First-principles data

r2SCAN+SOC gives orthorhombic Ca2O4V (Pbam) (spins ferromagnetic) a magnetic moment of 0.14 μB per atom.